Computed values

According to revPBE, mohite (Cu2SnS3) (-1.2% axial strain in the [010] direction) has a computed energy band gap of 0.00 eV.
According to PBE, MgCdSiGeO6 (R3) (remark: doubtful: it includes the strain energy of another functional's geometry) has a formation energy of -1.88 eV per atom.